Calculated properties

Calculations on Ca2LaRuO6 (Pc) with r2SCAN yield an absorption length at 30.4 nm (TDDFT) of 14.2 nm, an absorption length at 58.4 nm (TDDFT) of 9.2 nm, a reflectance at a wavelength of 30.4 nm from time-dependent density functional theory of 3.1 % and a reflectance at a wavelength of 58.4 nm from time-dependent density functional theory of 5.7 %. Calculations on Eu₂Os₂B₂C (C2/m, monoclinic) with r2SCAN yield an absorption length at 30.4 nm (TDDFT) of 20.4 nm, an absorption length at 58.4 nm (TDDFT) of 10.0 nm, a reflectance at a wavelength of 30.4 nm from time-dependent density functional theory of 1.28 % and a reflectance at a wavelength of 58.4 nm from time-dependent density functional theory of 6 %. Calculations on Fe₂TiSi (Fm-3m, cubic) with r2SCAN yield an absorption length at 30.4 nm (TDDFT) of 9.1 nm, an absorption length at 58.4 nm (TDDFT) of 8.9 nm, a reflectance at a wavelength of 30.4 nm from time-dependent density functional theory of 2.15 % and a reflectance at a wavelength of 58.4 nm from time-dependent density functional theory of 21.5 %. With r2SCAN, we obtain for Tl₂Mn₃S₆ (C2/m, monoclinic) an absorption length at 30.4 nm (TDDFT) of 31.3 nm, an absorption length at 58.4 nm (TDDFT) of 14.0 nm, a reflectance at a wavelength of 30.4 nm from time-dependent density functional theory of 0.28 % and a reflectance at a wavelength of 58.4 nm from time-dependent density functional theory of 8.6 %.